Within DFT-r2SCAN, the (110) surface of cubic AuSb (space group Fm-3m, no. 225) (t_film = 10.0 Å) is found to have a density of states within about 0.2 eV of the Fermi level of 0.633 states/eV per atom.
The (100) surface of LaCu2P2 (space group I4/mmm) (5.8 Å film) was studied in DFT-HSE06, where its density of states within about 0.2 eV of the Fermi level equals 0.395 states/eV per atom.
Within DFT-PBEsol, the (100) surface of WFePt2 (space group I4/mmm) (3.8 Å film) is found to have a density of states within about 0.2 eV of the Fermi level of 0.885 states/eV per atom, a spin polarisation near the Fermi level of -13.99 % and a largest spin moment on one atom of 2.660 μB.
The (100) surface of tetragonal SrAuCuGe2 (space group I-4m2, no. 119) (t_film = 8.7 Å) was studied in DFT-PBEsol (remark: doubtful), where its density of states within about 0.2 eV of the Fermi level equals 0.416 states/eV per atom.
The (100) surface of tetragonal Sc5GeS4 (space group I4/m, no. 87) (t_film = 8.2 Å) was studied in DFT-HSE06, where its density of states within about 0.2 eV of the Fermi level equals 0.360 states/eV per atom.
Within DFT-PBEsol, the (11-20) surface of rhombohedral Mg2Au4AgAl (space group R-3m, no. 166) (t_film = 9.1 Å) is found to have a density of states within about 0.2 eV of the Fermi level of 0.317 states/eV per atom.
The (110) surface of tetragonal NiCu3 (space group P4/mmm, no. 123) (t_film = 8.8 Å) was studied in HISS, where its density of states within about 0.2 eV of the Fermi level equals 0.296 states/eV per atom.
Within DFT (LDA), a thin film exposing the (10-10) face of Ca3RhIn3Ge2 (thickness ≈ 13 Å, indices referred to the ordered cell) is found to have a density of states within about 0.2 eV of the Fermi level of 0.663 states/eV per atom.
Within HSE03, the (110) surface of A15 tungsten (t_film = 11.6 Å) is found to have a density of states within about 0.2 eV of the Fermi level of 0.712 states/eV per atom.
Within DFT-HSE06, the (10-10) surface of hexagonal Sc6ZnTe2 (space group P-62m, no. 189) (t_film = 20.0 Å) is found to have a density of states within about 0.2 eV of the Fermi level of 0.684 states/eV per atom.
Within DFT-r2SCAN, the (101) surface of tetragonal Fe6Co2N (space group I4/mmm, no. 139) (t_film = 12.3 Å) is found to have a density of states within about 0.2 eV of the Fermi level of 0.475 states/eV per atom, a spin polarisation near the Fermi level of -29.82 % and a largest spin moment on one atom of 2.956 μB.
A two-dimensional (2D) nanosheet of monoclinic HfSeTe (space group Cm, no. 8) (2L) was studied in rVV10, where its density of states within about 0.2 eV of the Fermi level equals 0.176 states/eV per atom.
tetragonal Zr2MoAu (space group P4/mmm, no. 123) was studied in DFT-PBEsol, where its density of states within about 0.2 eV of the Fermi level equals 0.788 states/eV per atom, its mean Fermi velocity equals 3.974 10⁵ m/s, its shear modulus (Hill average) equals 40.18 GPa, its Young's modulus (Hill average) equals 110.9 GPa, its elastic constant C11 equals 231.6 GPa and its elastic constant C12 equals 131.4 GPa.
Within DFT-r2SCAN, the (10-11) surface of rhombohedral Ti2PdCu2Zn2 (space group R-3m, no. 166) (t_film = 3.6 Å) is found to have a density of states within about 0.2 eV of the Fermi level of 0.617 states/eV per atom, a spin polarisation near the Fermi level of 9.32 % and a largest spin moment on one atom of 0.993 μB.
The (010) surface of orthorhombic HfNiP (space group Pnma, no. 62) (t_film = 7.3 Å) was studied in rev-vdW-DF2, where its density of states within about 0.2 eV of the Fermi level equals 0.836 states/eV per atom.
Within v2-sregTM, a thin film exposing the (100) face of Sc2Se (slab thickness of about 7 Å) is found to have a density of states within about 0.2 eV of the Fermi level of 1.034 states/eV per atom.